Simulation summary

SevenNet-0 (machine-learned potential) run on SnSrTi₂O₆ [#225] finished: G_VRH = 88.82 GPa, Hill-averaged Young's modulus = 226.4 GPa, C11 = 286.6 GPa, C12 = 108.1 GPa, C44 = 88.54 GPa, polycrystalline Poisson's ratio ν (Hill average) = 0.275
LDA run on wurtzite GaP [P63mc] finished: G_VRH = 54.04 GPa, Hill-averaged Young's modulus = 134.3 GPa, C11 = 165.2 GPa, C12 = 54.55 GPa, C13 = 36.91 GPa [experiment: GaP (F-43m): shear modulus 56.5 GPa, Young's modulus 142 GPa]
LDA run on SiGe [#51] finished: G_VRH = 56.21 GPa, Hill-averaged Young's modulus = 137.1 GPa, polycrystalline Poisson's ratio ν (Hill average) = 0.219, hardness (Vickers, empirical estimate) = 8.488 GPa, speed of sound (longitudinal, polycrystalline) = 6.296 km s⁻¹
PET-OMAD-S (machine-learned potential) run on Hf2ZrNbN4 [Cmmm] finished: G_VRH = 141.4 GPa, Hill-averaged Young's modulus = 358.7 GPa, polycrystalline Poisson's ratio ν (Hill average) = 0.269, speed of sound (longitudinal, polycrystalline) = 6.368 km s⁻¹, shear sound speed (polycrystalline) = 3.582 km s⁻¹, elastic Debye temperature θ_D = 529.6 K
MACE-MPA-0 (machine-learned potential) run on CoPtCu₂ [#10] finished: G_VRH = 70.21 GPa, Hill-averaged Young's modulus = 185.7 GPa, polycrystalline Poisson's ratio ν (Hill average) = 0.323, speed of sound (longitudinal, polycrystalline) = 4.668 km s⁻¹, shear sound speed (polycrystalline) = 2.388 km s⁻¹, elastic Debye temperature θ_D = 340.1 K
GGA-PBE run on Na₃LiI₄ [#166] finished: G_VRH = 8.52 GPa, Hill-averaged Young's modulus = 21.73 GPa, C11 = 26.11 GPa, C12 = 11.19 GPa, C13 = 10.75 GPa
EAM (force field) run on L12 PdCo₃ finished: G_VRH = 58.64 GPa, Hill-averaged Young's modulus = 158.2 GPa, C11 = 215.0 GPa, C12 = 154.1 GPa, C44 = 90.76 GPa, polycrystalline Poisson's ratio ν (Hill average) = 0.349
SevenNet-l3i5 (machine-learned potential) run on Ge₂SSe [#166] finished: G_VRH = 31.63 GPa, Hill-averaged Young's modulus = 79.54 GPa, C11 = 96.58 GPa, C12 = 30.35 GPa, C13 = 40.21 GPa, C33 = 77.52 GPa
PET-OMat-S (machine-learned potential) run on BiSe [Fm-3m] finished: G_VRH = 14.63 GPa, Hill-averaged Young's modulus = 41.17 GPa, C11 = 162.0 GPa, C12 = 29.78 GPa, C44 = 1.25 GPa, polycrystalline Poisson's ratio ν (Hill average) = 0.407
EAM (force field) run on fcc Cu finished: G_VRH = 47.95 GPa, Hill-averaged Young's modulus = 128.9 GPa, C11 = 170.0 GPa, C12 = 121.8 GPa, C44 = 75.80 GPa, polycrystalline Poisson's ratio ν (Hill average) = 0.344 [experiment: shear modulus 45.5 GPa (polycrystal, 293 K), Young's modulus 130 GPa (fcc, 298 K), C11 166.1 GPa (fcc, single crystal, 298 K, adiabatic), C12 121.4 GPa (fcc), C44 75.3 GPa (cubic, single crystal, 298 K, adiabatic), Poisson's ratio 0.34 (fcc, 293 K)]
GGA-PBE run on Pb₂SnTiO₆ [#99] (remark: doubtful: the cell is unstable against strain in DFT) finished: G_VRH = 36.90 GPa, Hill-averaged Young's modulus = 97.73 GPa, C11 = 237.3 GPa, C12 = 66.10 GPa, C13 = 75.39 GPa, C33 = 75.84 GPa
PBE+D3(BJ) run on SiSSe [#156], on the lattice of GeSSe finished: G_VRH = 25.07 GPa, Hill-averaged Young's modulus = 58.45 GPa, C11 = 123.3 GPa, C12 = 26.99 GPa, C13 = 4.74 GPa